Simulation summary

- Mg(OH)2(0001) on top of hexagonal Co(0001): r2SCAN+rVV10 (remark: this method missed its lab check) static permittivity of the film's bulk crystal along the normal 4.10, electronic permittivity of the film's bulk crystal along the normal 2.56
- BaF2(111) on top of MoSe2 monolayer: r2SCAN+rVV10 (remark: this method missed its lab check) static permittivity of the film's bulk crystal along the normal 7.33, electronic permittivity of the film's bulk crystal along the normal 2.30
- AlGaN2(100) on top of MoN(11-20): r2SCAN+rVV10 (remark: this method missed its lab check) static permittivity of the film's bulk crystal along the normal 8.63, electronic permittivity of the film's bulk crystal along the normal 4.74
- P4/nmm BiOCl(001) on monolayer MoS2: r2SCAN+rVV10 (remark: this method missed its lab check) static permittivity of the film's bulk crystal along the normal 11.8, electronic permittivity of the film's bulk crystal along the normal 4.77
- BaZrO3(100) on top of WN(10-10): r2SCAN+rVV10 (remark: this method missed its lab check) static permittivity of the film's bulk crystal along the normal 50.1, electronic permittivity of the film's bulk crystal along the normal 4.51
- BeO(10-10) on top of Ru(10-10): r2SCAN+rVV10 (remark: this method missed its lab check) static permittivity of the film's bulk crystal along the normal 6.71, electronic permittivity of the film's bulk crystal along the normal 2.95
- P21/c ZrO2(110) on graphene: r2SCAN+rVV10 (remark: this method missed its lab check) static permittivity of the film's bulk crystal along the normal 21.6, electronic permittivity of the film's bulk crystal along the normal 5.01
- YAlO3(001) on top of Rh(110): r2SCAN+rVV10 (remark: this method missed its lab check) static permittivity of the film's bulk crystal along the normal 17.1, electronic permittivity of the film's bulk crystal along the normal 3.94
- Si2N2O(110) on top of WSi2(001): r2SCAN+rVV10 (remark: this method missed its lab check) static permittivity of the film's bulk crystal along the normal 5.92, electronic permittivity of the film's bulk crystal along the normal 3.20
- Ca(OH)2(0001) on top of InSe monolayer: r2SCAN+rVV10 (remark: this method missed its lab check) static permittivity of the film's bulk crystal along the normal 4.34, electronic permittivity of the film's bulk crystal along the normal 2.49
- MgAl2O4(100) on top of WC(10-10): r2SCAN+rVV10 (remark: this method missed its lab check) static permittivity of the film's bulk crystal along the normal 7.88, electronic permittivity of the film's bulk crystal along the normal 2.94
- cubic LaAlO3(110) on top of NiSi2(110): r2SCAN+rVV10 (remark: this method missed its lab check) static permittivity of the film's bulk crystal along the normal 29.5, electronic permittivity of the film's bulk crystal along the normal 4.48
- Pca21 HfO2(210) on P63/mmc Ti(0001): r2SCAN+rVV10 (remark: this method missed its lab check) static permittivity of the film's bulk crystal along the normal 19.4, electronic permittivity of the film's bulk crystal along the normal 4.71
- LaLuO3(111) on top of Mo2N(101), which rearranged: r2SCAN+rVV10 (remark: this method missed its lab check) static permittivity of the film's bulk crystal along the normal 28.1, electronic permittivity of the film's bulk crystal along the normal 4.44
- cubic LaAlO3(110) (distorted by relaxation) on top of RuAl(110): r2SCAN+rVV10 (remark: this method missed its lab check) static permittivity of the film's bulk crystal along the normal 29.5, electronic permittivity of the film's bulk crystal along the normal 4.48
- cubic ZrO2(110) (distorted by relaxation) on top of RuO2(100): r2SCAN+rVV10 (remark: this method missed its lab check) static permittivity of the film's bulk crystal along the normal 37.8, electronic permittivity of the film's bulk crystal along the normal 5.33
- orthorhombic SrZrO3(001) on top of Ta(110): r2SCAN+rVV10 (remark: this method missed its lab check) static permittivity of the film's bulk crystal along the normal 31.2, electronic permittivity of the film's bulk crystal along the normal 4.29
- rhombohedral Al2O3(0001) on top of Al(111): r2SCAN+rVV10 (remark: this method missed its lab check) static permittivity of the film's bulk crystal along the normal 11.2, electronic permittivity of the film's bulk crystal along the normal 3.08
- t-HfO2(100) (distorted by relaxation) on top of IrO2(100): r2SCAN+rVV10 (remark: this method missed its lab check) static permittivity of the film's bulk crystal along the normal 89.9, electronic permittivity of the film's bulk crystal along the normal 4.92
- cubic HfO2(111) (distorted by relaxation) on top of hexagonal Co(0001): r2SCAN+rVV10 (remark: this method missed its lab check) static permittivity of the film's bulk crystal along the normal 31.9, electronic permittivity of the film's bulk crystal along the normal 4.93
- monoclinic ZrO2(110) on top of Ti(10-10), which rearranged: r2SCAN+rVV10 (remark: this method missed its lab check) static permittivity of the film's bulk crystal along the normal 21.6, electronic permittivity of the film's bulk crystal along the normal 5.01
- CaZrO3(100) on top of MoS2 monolayer: r2SCAN+rVV10 (remark: this method missed its lab check) static permittivity of the film's bulk crystal along the normal 28.4, electronic permittivity of the film's bulk crystal along the normal 4.32
- orthorhombic SrZrO3(010) on top of Ag(100): r2SCAN+rVV10 (remark: this method missed its lab check) static permittivity of the film's bulk crystal along the normal 36.0, electronic permittivity of the film's bulk crystal along the normal 4.25
- TeO2(101) on top of Pd(110): r2SCAN+rVV10 (remark: this method missed its lab check) static permittivity of the film's bulk crystal along the normal 21.9, electronic permittivity of the film's bulk crystal along the normal 5.22
- zinc-blende BN(110) on top of NiAl(110): r2SCAN+rVV10 (remark: this method missed its lab check) static permittivity of the film's bulk crystal along the normal 6.94, electronic permittivity of the film's bulk crystal along the normal 4.47
- P21 HfZrO4(10-2) on P-6m2 WC(11-20): r2SCAN+rVV10 (remark: this method missed its lab check) static permittivity of the film's bulk crystal along the normal 20.7, electronic permittivity of the film's bulk crystal along the normal 4.86
- R-3m YOF(0001) on monolayer HfSe2: r2SCAN+rVV10 (remark: this method missed its lab check) static permittivity of the film's bulk crystal along the normal 11.3, electronic permittivity of the film's bulk crystal along the normal 3.11
- Pbam PbZrO3(001), distorted by relaxation, on Fm-3m Rh(100): r2SCAN+rVV10 (remark: this method missed its lab check) static permittivity of the film's bulk crystal along the normal 89.1, electronic permittivity of the film's bulk crystal along the normal 5.72
- YOF(0001) on top of graphene: r2SCAN+rVV10 (remark: this method missed its lab check) static permittivity of the film's bulk crystal along the normal 11.3, electronic permittivity of the film's bulk crystal along the normal 3.11
- Si2CN4(100) on top of Al(111): r2SCAN+rVV10 (remark: this method missed its lab check) static permittivity of the film's bulk crystal along the normal 5.17, electronic permittivity of the film's bulk crystal along the normal 2.85
- I41/amd HfSiO4(110) on Fm-3m TiN(100): r2SCAN+rVV10 (remark: this method missed its lab check) static permittivity of the film's bulk crystal along the normal 11.4, electronic permittivity of the film's bulk crystal along the normal 3.66
- YScO3(110) on top of MoN(11-20): r2SCAN+rVV10 (remark: this method missed its lab check) static permittivity of the film's bulk crystal along the normal 24.8, electronic permittivity of the film's bulk crystal along the normal 4.36